Task: estimate the r2SCAN+rVV10 result for a loss peak (mostly the Ge-H stretch of GeH2 bonded to two Si; the higher in wavenumber of 2 such) in the infrared difference spectrum (after less before, reacting groups only, field normal to the surface, 20 cm-1 line width) of the step H* + H* → H2(g) (with one atom from each of two neighbouring top atoms that aren't dimerised (SiH-H and GeH-H); each site atom also has an outer H) on H-covered Si(001)-2×1 (2.4 nm² cell) (remark: the product may have lower forms).
Answer: harmonic vibrational frequency 2122 1/cm

Q: What does r²SCAN give for a defect pair of the Li interstitial and a C dopant on a Si site in α-quartz SiO2 (space group P3221, trigonal) (charge -1, C1 symmetry, local vibrational mode: the 3rd highest of 3, in a phonon gap) (remark: its lab check passed, but had no case like this)?
A: The harmonic frequency is 982 1/cm, the harmonic LVM frequency (defect carbon as ¹³C instead of ¹²C) is 972 1/cm and the harmonic wavenumber after ¹⁶O → ¹⁸O isotopic substitution of one oxygen atom 1.35 Å from the defect's carbon is 962 1/cm.